DFT results

PBE gives ZrGe$_{2}$Si$_{3}$N$_{8}$ [C2/m, No. 12] a mean electron mass of 0.36 m_e.
PBE gives Sr$_{2}$RbKCl$_{6}$ [Cmmm, No. 65] a mean electron mass of 0.45 m_e.